According to DFT (PBEsol), a neutral O vacancy in a sheet of H2MnO2 (35 atoms per supercell) (remark: not the ground state) has a net spin moment of the cell of 35 μB and a largest spin moment on one atom of 4.495 μB.